{"compound": "BiMnO2Cl", "space_group": "P21/m", "method": "r2SCAN+U+rVV10", "mean atomic volume [Å³ per atom]": 17.7}